{"compound": "reaction Ru(acac)3* → Ru(CH3C(O)CHC(CH2)O)(acac)2* + H* on Ru(0001) precovered with 13.2 Al per nm²", "system": "1.59 nm² cell, acac: acetylacetonate", "method": "r2SCAN+rVV10//rev-vdW-DF2", "remark": "the same calculation in rev-vdW-DF2 missed its lab check on clean surfaces' barriers; the surface itself rearranges; the search may have missed a lower arrangement of the layer", "transition-state energy relative to the gas-phase reactant [eV]": -2.27, "ΔETS relative to the clean surface (gas-phase reference for both) [eV]": 1.48}
{"compound": "reaction Mo(PhEt)2* → Mo(cyclo[C(CHCH3)CHCHCHCHCH])(PhEt)* + H* on Mo(110) precovered with 1.1 PhEt per nm²", "system": "1.75 nm² cell, PhEt: ethylbenzene", "method": "r2SCAN+rVV10//rev-vdW-DF2", "remark": "the same calculation in rev-vdW-DF2 missed its lab check on clean surfaces' barriers; any barrier to entering the layer is left out", "transition-state energy relative to the gas-phase reactant [eV]": -1.82}